With r2SCAN+rVV10, we obtain for AuRhF6 (C2/m) an energy of formation of -1.39 eV per atom.
Calculations on Na3MnCr3O8 (R-3m) with r2SCAN+U yield a hole mass (in the ab plane) of 4.7 m_e and a hole mass (along c) of 8.4 m_e.
With r2SCAN+U, we obtain for CoLaO<sub>6</sub>Ru (P312) a quadrupole coupling size (Co) of 1.03 MHz, a highest NQR line (Co) of 0.221 MHz, a field gradient Vzz (Ru) of -1.34 ×10²¹ V/m², a field gradient's asymmetry (Ru) of 0.00, a quadrupole coupling size (Ru) of 14.9 MHz and a highest NQR line (Ru) of 4.46 MHz.
With DFT (r2SCAN), we obtain for As<sub>2</sub>CuY (I4/mmm) a mean Bader basin volume (Y) of 15.0 Å³, a mean Bader basin volume (Cu) of 13.0 Å³ and a mean Bader basin volume (As) of 23.5 Å³.